Simulation summary

We ran DFT (r2SCAN) on Zr3NiIrAuZn3 (space group P-6) and found that its n(Au 5d) per atom summed over filled states is 9.6, its band center ε_5d − E_F of occupied Au states is -5.35 eV, its n(Zn 3d) per atom summed over filled states is 9.9 and its band center ε_3d − E_F of occupied Zn states is -7.33 eV.
We ran r²SCAN+rVV10 on AgIBr4 (space group No. 15) and found that its n(Ag 4d) per atom summed over filled states is 9.9, its normalized first moment of the occupied Ag 4d projected density of states about the VBM is -1.90 eV, its n(I 5p) per atom summed over filled states is 4.2, its normalized first moment of the occupied I 5p projected density of states about the VBM is -3.80 eV, its n(Br 4p) per atom summed over filled states is 5.3 and its normalized first moment of the occupied Br 4p projected density of states about the VBM is -1.91 eV.
When In2RuY6 (space group No. 25) is calculated with DFT (r2SCAN), the n(In 5p) per atom summed over filled states is 2.6 and the band center ε_5p − E_F of occupied In states is -1.55 eV.
We ran DFT (r2SCAN) on ZnIrFeNb (space group No. 216) and found that its n(Nb 4d) per atom summed over filled states is 4.5, its band center ε_4d − E_F of occupied Nb states is -3.03 eV, its n(Fe 3d) per atom summed over filled states is 6.8, its band center ε_3d − E_F of occupied Fe states is -2.40 eV, its n(Ir 5d) per atom summed over filled states is 8.1 and its band center ε_5d − E_F of occupied Ir states is -3.41 eV.